With r²SCAN, we obtain for Ag4AlCa5 in P4/mmm an unscreened Drude plasma frequency ħω_p of 5.53 eV, a smallest principal Drude plasma energy ħω_p of 4.79 eV, a lowest plasmon energy of 10.29 eV, a LSPR quality factor −ε′/ε″ (λ = 633 nm) of 0.98, a solar absorptance α_s (opaque) of 30 % and a T_lum (film thickness 10 nm) of 49 %.

Calculations on CaNi2PSi in I4mm with r²SCAN yield an unscreened Drude plasma frequency ħω_p of 4.46 eV, a smallest principal Drude plasma energy ħω_p of 4.20 eV, a lowest plasmon energy of 2.14 eV, a photon-energy span of the clear window above the plasmon of 0.00 eV, a LSPR quality factor −ε′/ε″ (λ = 633 nm) of 0.08 and a solar absorptance α_s (opaque) of 46 %.